Simulation summary

SrScPO (space group Pmc2₁, #26)
functional: r2SCAN meta-GGA
quadrupole coupling size (O): 0.510 MHz
highest NQR line (O): 0.144 MHz

Mg₂Pt₃In (space group P3̄m1, #164)
functional: r2SCAN meta-GGA
quadrupole coupling size (In): 33.7 MHz
highest NQR line (In): 5.62 MHz

BaIrSb2 (space group R-3m)
functional: r2SCAN+rVV10
quadrupole coupling size (Sb): 86.6 MHz
highest NQR line (Sb): 26.0 MHz

C₁₂H₁₈Dy₂N₂NiO₂₀ (space group P1̄, #2)
functional: r2SCAN+U+rVV10
quadrupole coupling size (Ni): 18.2 MHz
highest NQR line (Ni): 9.53 MHz

La2Cu3AlGe4 (space group P-4m2)
functional: r2SCAN meta-GGA
quadrupole coupling size (Al): 4.94 MHz
highest NQR line (Al): 1.48 MHz

Ti₂PdZn (space group I4/mmm, #139)
functional: r2SCAN meta-GGA
quadrupole coupling size (Pd): 122 MHz
highest NQR line (Pd): 36.5 MHz
field gradient Vzz (Zn): -4.21 ×10²¹ V/m²
field gradient's asymmetry (Zn): 0.00
quadrupole coupling size (Zn): 12.4 MHz
highest NQR line (Zn): 3.73 MHz

TaMoGaC (space group P3̄m1, #164)
functional: r2SCAN meta-GGA
quadrupole coupling size (Mo): 0.161 MHz
highest NQR line (Mo): 0.048 MHz
field gradient Vzz (Ga): -12.4 ×10²¹ V/m²
field gradient's asymmetry (Ga): 0.00
quadrupole coupling size (Ga): 51.4 MHz
highest NQR line (Ga): 25.7 MHz

CaRhPd2Ga4 (space group R-3m)
functional: r2SCAN meta-GGA
quadrupole coupling size (Pd): 17.8 MHz
highest NQR line (Pd): 5.34 MHz

Sc6Zr2Ti (space group P42/mnm)
functional: r2SCAN meta-GGA
quadrupole coupling size (Ti): 6.24 MHz
highest NQR line (Ti): 1.33 MHz

BaScGe (space group P4/nmm, #129)
functional: r2SCAN meta-GGA
quadrupole coupling size (Sc): 21.4 MHz
highest NQR line (Sc): 4.59 MHz
field gradient Vzz (Ge): 4.72 ×10²¹ V/m²
field gradient's asymmetry (Ge): 0.00
quadrupole coupling size (Ge): 22.4 MHz
highest NQR line (Ge): 3.73 MHz

SrLa₃Mn₃CrO₁₂ (space group R3, #146)
functional: r2SCAN+U
quadrupole coupling size (Cr): 1.90 MHz
highest NQR line (Cr): 0.951 MHz

K₂LiVO₄ (space group C2/m, #12)
functional: r2SCAN meta-GGA
quadrupole coupling size (V): 0.599 MHz
highest NQR line (V): 0.118 MHz

Sc₃AuAl₃Si₂ (space group P6̄2m, #189)
functional: r2SCAN meta-GGA
quadrupole coupling size (Al): 1.77 MHz
highest NQR line (Al): 0.532 MHz
field gradient Vzz (Si): -2.39 ×10²¹ V/m²
field gradient's asymmetry (Si): 0.00

V₂CoRh₆ (space group Fmmm, #69)
functional: r2SCAN meta-GGA
quadrupole coupling size (Co): 30.4 MHz
highest NQR line (Co): 6.19 MHz

Zn₂InAl (space group R3̄m, #166)
functional: r2SCAN meta-GGA
quadrupole coupling size (In): 168 MHz
highest NQR line (In): 28.1 MHz
field gradient Vzz (Al): -2.17 ×10²¹ V/m²
field gradient's asymmetry (Al): 0.00
quadrupole coupling size (Al): 7.69 MHz
highest NQR line (Al): 2.31 MHz

ZnGe₂Cl₆ (space group C2/c, #15)
functional: r2SCAN+rVV10
quadrupole coupling size (Ge): 48.2 MHz
highest NQR line (Ge): 7.99 MHz